Computed values

| Compound | Space group | Case | Method | Remark | Result | experiment |
|---|---|---|---|---|---|---|
| C2 Cr1 Mo1 | #164 | keeping the MoVC2 lattice | LAK | - | electronic density of states near the Fermi level (within about 0.2 eV) 0.498 states/eV per atom; avg. Fermi velocity vF 2.688 10⁵ m/s | - |
| Ge8 Pd5 Pt3 | #6 | - | MACE-MPA-0 (machine-learned potential) | - | Voigt–Reuss–Hill shear modulus 41.92 GPa; Young's modulus (Voigt–Reuss–Hill average) 113.0 GPa; Poisson's ratio (Hill) 0.347; longitudinal wave speed cL in a polycrystal 4.110 km s⁻¹; polycrystalline shear wave velocity 1.988 km s⁻¹; Debye temperature from elastic constants 260.7 K | - |
| wurtzite zinc monoxide | - | shear strain of +1.8% between the [0001] and [11-20] directions | HSE06@PBE | - | computed minimum vertical band gap 2.447 eV | unstrained ZnO (wurtzite, P63mc): band gap = 3.37 eV |
| magnesium fluosilicate | #123 | - | DFT-PBEsol | - | electron effective mass 0.75 mₑ | - |
| Al2 In1 O6 Sc1 | #146 | biaxially strained by -2% in the (11-20) plane | RPBE | - | computed Eg 3.1 eV | - |
| Ge1 O8 Si1 Zr2 | #35 | 60% unlike-species pairs, Cmm2 ordering | DFT-PBE | - | average volume per atom 11 Å3/atom | - |
| Cu1 Mg1 Te2 | #156 | - | PET-OMat-S (machine-learned potential) | - | C44 4.40 GPa | - |
| HgZn3S3Te | Cm | +1.5% uniaxial strain along [001] | DFT-PBEsol | - | cell parameter a 14.91 Å; cell length b 3.937 Å; unit-cell parameter c 6.994 Å; ρ 5.662 g cm⁻³; mean NN distance 2.407 Å; shortest S–neighbor distance in the first coordination shell 2.351 Å | - |
| Br2 Hf1 Sr1 | #164 | - | PET-MAD-S 1.6 (machine-learned potential) | - | C44 24.00 GPa; Poisson's ratio (Hill) 0.185; longitudinal wave speed cL in a polycrystal 3.228 km s⁻¹; polycrystalline shear wave velocity 2.007 km s⁻¹; Debye temperature from elastic constants 226.0 K | - |
| Al2AsSb | R3m | +0.8% biaxial strain in the (0001) plane | DFT-PBE | - | direction-averaged hole mass mh (harmonic mean) 0.168 mₑ; energy difference ΔE with respect to the unstrained lattice 1.261 meV per atom; average in-plane normal stress (+ tensile, − compressive) 0.961 GPa | - |
| O6 Pb2 Sn1 Zr1 | #123 | - | SevenNet-0 (machine-learned potential) | without LO-TO splitting | highest optical phonon frequency at Γ 717 cm⁻¹ | - |
| magnetite (triiron tetraoxide) | #227 | - | DFT (LDA) | - | electronic density of states near the Fermi level (within about 0.4 eV) 0.577 states/eV per atom; spin polarisation of the electronic states near the Fermi level -49.27 %; maximum local spin moment 3.316 μB | ordered moment = 3.7 μB (powder, for Fe, 298 K, B (octahedral) site, room temperature uncertain) |
| dinickel silicide | #189 | pressure: 5 GPa | DFT-r2SCAN | - | electronic density of states near the Fermi level (within about 0.2 eV) 0.356 states/eV per atom | - |
| TiMoTe4 | P-3m1 | -3% biaxial strain in the (0001) plane | DFT (LDA) | - | electronic density of states near the Fermi level (within about 0.4 eV) 0.543 states/eV per atom | - |
| Ge1 Ni2 Si1 | #4 | biaxially strained by -1% in the (001) plane | DFT-PBEsol | - | computed Eg 0.0 eV | - |
| rock-salt lead monotelluride | - | - | GW (G0W0@PBEsol) | - | computed minimum vertical band gap 1.150 eV | smallest direct gap = 0.32 eV (rocksalt, 300 K) |
| Ag2AuSn | P3m1 | at 8 GPa | DFT (LDA) | - | electronic density of states near the Fermi level (within about 0.4 eV) 0.304 states/eV per atom | - |
| Cd2 Se4 Te1 Zn3 | #44 | biaxially strained by +1.5% in the (001) plane | revPBE | doubtful | direction-averaged hole mass mh (harmonic mean) 0.206 mₑ | - |
| O6 Si2 Ti1 | #5 | - | DFT-PBEsol | - | average volume per atom 15 Å3/atom | - |
| Ti3AlN | Pm-3m | +1% uniaxial strain along [110] | DFT-HSE06 | - | computed Eg 0.0 eV | - |
| Mo1 Se4 W1 | #164 | under uniaxial strain of -1.5% in the [11-20] direction, other dimensions fixed | PBE+D3(BJ) | - | energy difference ΔE with respect to the unstrained lattice 2.921 meV per atom; σ (uniaxial, tension positive) -3.093 GPa | - |
| Ba2 Hf3 O9 Pb1 | #123 | pressure: 4 GPa | DFT-HSE06 | - | computed minimum vertical band gap 4.762 eV | - |
| TiW | R-3m | - | optB88-vdW | - | computed Eg 0.0 eV | - |
| Cs2TiCl4Br2 | Imm2 | - | PET-OMAD-S (machine-learned potential) | - | formation energy per atom -1.8 eV/atom | - |